Os–Os pair (neutral atoms, isolated), pair potential normalized to the Coulomb repulsion of the bare nuclei, lowest electronic state obtained / scalar-relativistic r²SCAN (remark: not checked against measurements) / screening function (0.45 Å apart) 0.0411 / screening function (0.5 Å apart) 0.0321 / screening function (0.6 Å apart) 0.0194 / screening function (0.7 Å apart) 0.0124 / screening function (0.8 Å apart) 0.00806 / screening function (0.9 Å apart) 0.00530